First-principles data

DFT-HSE06 run on Li3AuCl4 in R3m (remark: without LO-TO splitting) finished: highest phonon wavenumber at q = 0 (without LO–TO splitting) = 415 cm-1